Simulation summary

Within HSE06 ΔSCF, a Si atom (bonded to 1 H at 1.46 Å and 3 O at 1.63 to 1.65 Å; bonded to the added H; 1.9 Å into the amorphous SiO2 from the interface) at a regular Si-Si bond with added H (charge -1; 0.5 Å into the Si from the interface) in a stack of SiO2 film on the Si(001) substrate in model 3 (remark: atoms' shifts narrowly missed their lab check; one small model of the interface; the passivant doesn't stay bonded at the defect; the named bond stays whole, and another breaks; the frozen core made Si's shifts 12% too large in test molecules; includes this model's interface dipole) is found to have a Si 2p binding energy minus its mean over interior atoms of the silicon without the defect of 2.58 eV.